First-principles data

RPBE gives H trapped at a vacancy in Fe (Im-3m) (ferromagnetic, H next to 5 Fe) (remark: rough, from a coarse k-mesh) an Ω$_{rel}$ of -0.5 Å³.
DD-r²SCAN gives C on Ge's site next to a vacancy of Ge in diamond-cubic Ge (Fd-3m) (net spin 1 μB at charge -1 and 2 μB at charge -2) (remark: the spin is unsure; depends on the cell's size; such values missed their lab check) a vertical optical emission energy, conduction band to defect, charge -1 before capture of 0.28 eV, an optical ionization energy (vertical) for electron detrapping from charge -2 of 0.37 eV, a vertical photoluminescence energy for hole capture at charge -2 of 0.33 eV and an E$_{opt}$ (vertical), hole photoionization to the valence band from charge -1 of 0.43 eV.
HSE06 on r²SCAN geometries gives an O atom (neighbours Ga at 1.86 Å (which has 3 O), Zn at 2.06 Å (5 O), Zn at 2.16 Å (4 O), In at 2.19 Å (5 O); 2.7 Å from the defect) at interstitial H (charge -1; as H on metal; nearest metals Ga at 1.6 Å, Ga at 2.5 Å, In at 2.7 Å, Ga at 3.2 Å and Ga at 3.8 Å) in amorphous InGaZnO4 of low density (5.24 g/cm³) (remark: such values missed their lab check; a learned potential made the glass; usually not the lowest form at this charge) a nuclear quadrupole coupling constant C_Q of ¹⁷O of 4.88 MHz and an electric field gradient asymmetry parameter of 0.38.
r²SCAN+rVV10//rev-vdW-DF2 gives the CH$_3$C(O)CHC(CH$_2$)O + O → CH$_2$C(O)CHC(CH$_2$)O + OH reaction with all species adsorbed on Ru(10$\bar{1}$5) (remark: not checked against measurements) a ΔE$_{rxn}$ (species adsorbed separately) of -0.35 eV.
optB88-vdW//rev-vdW-DF2 gives the reaction Rh(CO)* → Rh* + CO* on Rh(211) (remark: this method puts whole depositions too far uphill) a ΔE$_{rxn}$ (species adsorbed separately) of -0.07 eV.
r2SCAN gives a Ga atom (bonded to 4 O; 3.58 Å from the defect) at interstitial H (charge -1; as H on metal; nearest metals Ga at 1.7 Å, Ga at 1.8 Å, Ga at 3.2 Å, Ga at 3.3 Å and Ga at 3.6 Å) in a-GaZnO (Ga:Zn = 2:1) (remark: not checked against measurements; a learned potential made the glass; usually not the lowest form at this charge; includes a lasting rearrangement of the glass; without the cell's charged background, about 0.2 eV higher per unit of positive charge; with the core hole its sign may differ) a Ga 1s binding energy shift in the initial-state approximation, relative to the Ga mean in the pristine film of 0.09 eV and an initial-state Ga 1s core-level binding energy shift relative to the same atom in the defect-free structure of 0.05 eV.
r²SCAN+rVV10 predicts that one CO molecule in amorphous carbon-doped silicon oxide (SiCOH) with a methyl/Si molar ratio of one third (represented by Si$_{30}$C$_{10}$O$_{55}$H$_{30}$) (at one cell's bottleneck, in a ring of 12 Si and 12 O atoms, centred 1.68 Å from the nearest atom of the undisturbed glass, closest contact O to H 2.33 Å, at the transition state) (remark: the glass is a bond-switching model) has a net AIM charge on the molecule of -0.02 e, a bond length r of the molecule of 1.139 Å, a Δr$_{max}$ of the host atoms of 1.15 Å and an E$_{strain}$ (glass) of 0.25 eV.
r²SCAN ΔSCF on r²SCAN+rVV10 geometries predicts that an S atom (in C2H5S; bonded to C, and to Si of the surface) of reacted EtSH (split into C2H5S (on Si) and H (on Si)) on clean Si(100)-p(2×2) with buckled dimers (coverage 0.85 × 10¹⁴ cm⁻²) (remark: its lab check passed, but had no case like this; other products may be lower) has a BE(S 2p3/2) relative to E$_{vac}$ of the surface prior to adsorption (single-line experimental calibration) of 167.19 eV.
CCSD(T)//ωB97X-D3(BJ) predicts that gaseous NbCl (name: niobium monochloride) (remark: not checked against measurements) has an IE_v of 7.39 eV, an adiabatic ionization energy of 7.14 eV and a vertical electron affinity EA_v of 1.13 eV.
HSE06 + transition-state theory with a kT/h prefactor gives oxygen vacancy (V_O) close to the interface between amorphous HfO$_2$ and amorphous InGaZn$_4$O$_7$ (1.8 Å into the amorphous InGaZn4O7 from interface 1, total charge +1, reaction: H in the O vacancy → the vacancy + H on a nearby anion) (remark: one path at one site in one model; more than one step, with one saddle converged; the products have a lower arrangement; not checked against measurements) a log10 of the backward rate constant in s⁻¹, including ZPE correction, at 125 °C of 2.7 and a log10 of the backward rate constant in s⁻¹, including ZPE correction, at 400 °C of 7.1.
harmonic transition-state theory on RPBE//rev-vdW-DF2 predicts that the reaction Mo(HCl)(NH2)Cl2* → Mo(NH2)Cl2* + HCl* on Mo/N-terminated β-Mo2N(001) (remark: the barrier may be far too high, as the path may not begin at the reactant's lowest pose; further bonds break past the saddle) has a log10 of the forward rate constant in s⁻¹ at 200 °C of 6.6, a log10 of the forward rate constant in s⁻¹ at 300 °C of 7.7, a log10 of the forward rate constant in s⁻¹ at 400 °C of 8.4 and a log10 of the reverse rate coefficient in s⁻¹ per surface site at 300 °C, for unit coverages of the reacting species of 8.5.
PBE0-D3(BJ) predicts that gaseous Ti(OMe)4(CO) has a d(Ti-O), centre to ligand of 1.792 Å, a d(Ti-C), centre to ligand of 3.525 Å, a q(Ti) of the central atom, IAO of 1.50 e and an atoms-in-molecules (AIM) charge of the central Ti atom of 2.32 e.
ωB97M(2)//PBE0-D3(BJ) predicts that the gas-phase reaction In(NEtMe) → In + NEtMe (remark: not checked against measurements; spin-orbit coupling is treated only roughly) has an enthalpy of bond dissociation at 298 K of 248.4 kJ mol⁻¹.
HSE06 on r²SCAN+rVV10 geometries gives 2H-MoSe$_2$ (P63/mmc) with a substitutional Ta_Mo density of 6.7×10²⁰ cm⁻³ (4.17% of the Mo sublattice) (neutral dopants periodically arranged in the layered bulk, cell fixed to the undoped r2SCAN+rVV10 one, spin-orbit interaction omitted) (remark: not checked against measurements; the sampled k-points may miss some valleys) a penetration of the Fermi level into the valence band of 0.275 eV and an E$_{CBM}$ − E$_F$ of 1.602 eV.
ωB97M-V/SMD//B3LYP-D4 with no outer waters predicts that aqueous [Co(NH3)6]²⁺ (octahedral, quartet) has a Co–N(NH₃) WBI of 0.18.
LAK + Boltzmann transport with a constant relaxation time predicts that NaPb$_3$ (Pm$\bar{3}$m) (after r2SCAN structural relaxation) (remark: the same calculation in r2SCAN missed its lab check on Hall coefficients for a constant mean free path) has an ordinary R$_H$ (295 K, B → 0) of -1.10 ×10⁻¹⁰ m³/C.